DFT results

When O9Pb3SnZr2 (Cm) is calculated with DFT (PBEsol), the heat of formation is -2.20 eV/atom.
When a (010)-oriented CLaO surface (C2/m) (thickness t = 4.0 Å) is calculated with HSE06+D3(BJ), the ionisation energy is 5.79 eV.
When a carbon substitutional on nitrogen (6-fold site) in Mg3MnN3 (Cmcm) (1 out of 12) is calculated with r2SCAN+rVV10, the calculated largest gap near E_F is 0.599 eV and the calculated E_LUMO − E_HOMO is 0.599 eV.
We ran HSE12 on a neutral zinc monovacancy (12-fold site) in CaZn2 (P63/mmc) (36-site supercell) and found that its DOS near E_F (about ±0.4 eV) is 0.345 states/eV per atom.
We ran r2SCAN meta-GGA on a neutral zinc-on-cadmium antisite in CdS2TeZn2 (P3m1) (24-site supercell) and found that its mean radial displacement of the defect's first coordination shell (positive outward) is -0.155 Å and its maximum host-atom displacement is 0.167 Å.
When a (11-20)-oriented HLuTe surface (P-6m2) (thickness t = 3.9 Å) is calculated with r2SCAN+D3(BJ)-ATM+SOC, the ionisation energy is 5.65 eV.
We ran r2SCAN meta-GGA on an iridium substitutional on vanadium in tetragonal scheelite BiO4V (1 out of 4) and found that its calculated largest gap near E_F is 0.457 eV and its calculated E_LUMO − E_HOMO is 0.457 eV.
We ran BEEF-vdW on a manganese substitutional on germanium in hexagonal Fe3Ge (1 out of 6) (remark: doubtful) and found that its DOS near E_F (about ±0.4 eV) is 0.805 states/eV per atom, its spin polarization ratio near the Fermi energy is -14.78 %, its net spin magnetic moment per cell is 33 μB and its maximum site-projected spin moment is 3.056 μB.
When Zr3Ru2NiGa3 (P-62m) is calculated with PET-OMat-S (machine-learned potential), the isotropic shear modulus μ (Hill approximation) is 55.75 GPa, the isotropic Young's modulus in the Voigt–Reuss–Hill (VRH) scheme is 148.0 GPa, the single-crystal elastic constant C11 is 205.9 GPa, the single-crystal elastic constant C12 is 104.0 GPa, the single-crystal elastic constant C13 is 118.0 GPa and the single-crystal elastic constant C33 is 195.6 GPa.
We ran MS-B86bl on a slab cut parallel to the (100) plane of PdTi (ca. 11 Å thick, outermost palladium exchanged for platinum) and found that its DOS near E_F (about ±0.2 eV) is 0.964 states/eV per atom.
We ran HSE06 hybrid DFT on Ba3CrN3 (P63/m) and found that its DOS near E_F (about ±0.4 eV) is 0.111 states/eV per atom.
When a (001)-oriented AsPtSb surface (P21/c) (thickness t = 6.3 Å) is calculated with TM (remark: doubtful: it includes the strain energy of another functional's geometry), the specific surface energy is 0.93 J/m2.
We ran r2SCAN meta-GGA on Ag7Sn3 (C2/m) and found that its bulk modulus B_0 is 82 GPa.
We ran DFT (PBEsol) on a gallium substitutional on indium in Hf10In3Sb3 (P-62m) (1 out of 6) and found that its substitution energy is -0.86 eV.
When Co2PrSi2 (I4/mmm) is calculated with HSEsol, the net magnetization is 0.40 μ_B/atom.
We ran HLE16 on ordered Na2.5Li0.5BiO4 (Cmmm) and found that its absorption edge at α = 10 μm⁻¹ is 1.869 eV, its optical reflectivity at a wavelength of 589 nm is 18.69 %, its refractive index at 589 nm is 2.262, its Im(ñ) at 589 nm is 0.698, its refractive index at 193 nm is 1.504 and its Im(ñ) at 193 nm is 0.483.
When the (100) surface of GaAl2P2Sb (I-4m2) (8.0 Å film) is calculated with r2SCAN meta-GGA, the ionisation energy is 5.06 eV.
We ran r2SCAN meta-GGA on a neutral zinc monovacancy (next to 6 Cu, 2 Pd and 4 Zn) in Cu5PdZn6 (Cmmm) (36-site supercell) and found that its mean radial displacement of the defect's first coordination shell (positive outward) is -0.045 Å and its maximum host-atom displacement is 0.069 Å.
When a zirconium substitutional on titanium in GeSe6Ti (P-1) (1 out of 4) is calculated with HSE06+D3(BJ), the substitution energy is -0.66 eV.
When Mn substituting for Ru (14-fold site) in Ru2PtNiAl4 (P4mm) (1 in 8) is calculated with HSEsol (remark: doubtful), the DOS near E_F (about ±0.4 eV) is 0.249 states/eV per atom and the net spin magnetic moment per cell is 3.859 μB.
When a two-dimensional crystal of GeI2La2 (R-3m) (1 monolayer) is calculated with PBEsol+D3(BJ), the ionisation energy is 4.75 eV.
When Zr4S3OH4Br4 (R3m) is calculated with r2SCAN+D3(BJ), the electron band mass is 1.70 m0.
When a (100)-oriented C49 Si2Zr surface (thickness t = 5.5 Å) is calculated with DFT (PBEsol), the average nearest-neighbor distance is 2.521 Å, the separation of the film's two opposite outermost atomic planes is 3.817 Å and the shortest interatomic contact is 2.328 Å.
When Cu15In4 (P4/mmm) is calculated with r2SCAN+rVV10, the DOS near E_F (about ±0.4 eV) is 0.298 states/eV per atom.